We ran r²SCAN on MoIr2Al (#123) (remark: without LO-TO splitting) and found that its ω_max(Γ) is 376 cm^-1.